Computed values

At the r²SCAN level, Hg2Pt (P4/mmm) (-1.5% uniaxial deformation along [110]) shows an average transverse strain of 0.622 %.

At the GGA-PBEsol level, HfPbO3 (P4mm) (+1.6% uniaxial deformation along [001]) shows an average transverse strain of -0.454 %.

According to GGA-PBE, IrCo3Si4 (R3) (+2% uniaxial strain along [0001]) has an average transverse strain of -0.607 %.

At the GGA-PBE level, ordered Mg0.5Cd0.5S (P3m1) (+1% uniaxial deformation along [1-100]) shows an average transverse strain of -0.344 %.

At the PBE+D3(BJ) level, PtSn2S5Se (P3m1) (-0.5% uniaxial deformation along [0001]) shows an average transverse strain of 0.058 %.

At the PBE+D3(BJ) level, Mo2Se3Te (P3m1) (-1.5% uniaxial strain along [11-20]) shows an average transverse strain of 0.275 %.

According to GGA-PBE, wurtzite BN (+1.2% uniaxial deformation along [1-100]) has an average transverse strain of -0.109 %.

At the GGA-PBE level, InGa4P3As2 (R3m) (+2% uniaxial strain along [0001]) shows an average transverse strain of -0.352 %.